formula  symmetry  system  theory  remark  result
Gd2Si2O7  P21/c  neutral O vacancy, site 4e at 0.41 0.72 0.47, O-rich  r2SCAN  -  E_f (unrelaxed) 6.55 eV; net moment change 0.0 Bohr magnetons
Al0.933B0.067N  P63mc  random alloy  HSE06  -  calculated VBM–CBM gap 5.65 eV
V0.5Ti0.5O2  C2/m  random alloy  r2SCAN+U  -  V/N 11.7 Å^3/atom
monoclinic Ga7BN8  Cm, No. 8  vacancy on the gallium sublattice (VGa), Wyckoff position 4b at (0.34, 0.24, 0.17)  r2SCAN with HSE06 band edges  further charges may be stable  ZPL energy for electron capture by the +1 charge state 1.83 eV; E_rel (e⁻ capture at q = +1) 0.94 eV; mean phonon energy Eph for capture of an electron by the +1 charge state 141 meV; lower bound on the Huang–Rhys factor S for electron capture in charge state +1 6.7; classical nonradiative multiphonon (NMP) barrier for electron capture in charge state +1 0.21 eV; emission maximum assuming radiative electron capture by a center of charge +1 0.89 eV
cubic barium platinum zirconium oxide Ba2PtZrO6  Fm-3m, No. 225  nitrogen at the oxygen position (NO)  r2SCAN with HSE06 band edges  -  no. of unpaired electrons for defect charge +1 2; no. of unpaired electrons for defect charge 0 1; no. of unpaired electrons for defect charge -1 0.00
hexagonal rubidium zinc beryllium fluoride RbZnBe3F9  P-6c2, No. 188  beryllium interstitial (Be_i)  r2SCAN with HSE06 band edges  further charges may be stable  zero-phonon line for hole capture in charge state +1 5.66 eV; relaxation energy E_rel (hole capture, initial charge +1) 2.42 eV; avg. phonon energy (h⁺ capture at q = +1) 57 meV; classical NMP hole-capture barrier (initial charge state +1) 1.08 eV; luminescence band maximum for radiative capture of a hole by the defect with charge +1 3.24 eV; free-to-bound emission linewidth at 300 K (hole capture in charge state +1) 0.98 eV
InGaZnO4  P2/m  Si on Ga's site next to Si on Ga's site, an ordered alloy  HSE06  shallow levels aren't counted  charge state with the lowest formation energy at every EF in the gap 2 e
ZB GaAs  -  sodium at the gallium position (NaGa)  DD-RSH-CAM  further charges may be stable  trap level Et − Ev (0/−) 0.53 eV; trap depth Ec − Et (0/−) 1.00 eV; trap level Et − Ev (−/2−) 0.78 eV; trap depth Ec − Et (−/2−) 0.75 eV
(001) tetragonal La2SbN surface  P4/nmm, No. 129  La-terminated, with Sb beneath  r2SCAN+rVV10  -  direction-averaged surface stress (tensile positive) 0.5 N/m
hexagonal tungsten sulfide WS2  P-6m2, No. 187  vacancy on the sulfur sublattice (VS), Wyckoff position 2g (0, 0, 0.4)  r2SCAN+rVV10 with HSE06 band edges  further charges may be stable  zero-phonon line for hole capture in charge state -1 1.32 eV; relaxation energy E_rel (hole capture, initial charge -1) 0.08 eV; luminescence band maximum for radiative capture of a hole by the defect with charge -1 1.24 eV; free-to-bound emission linewidth at 300 K (hole capture in charge state -1) 0.15 eV
(001) tetragonal Cu2MgGeTe4 surface  I-42m, No. 121  terminated by half a plane of Cu, with 2 Te beneath, from the bulk band edges  HSE06  -  electron affinity χ 4.15 eV
diamond-cubic Si  -  silicon-vacancy-assisted migration of silicon-site indium, neutral, unpaired electrons: 1  r2SCAN  -  three-dimensional migration energy 2.35 eV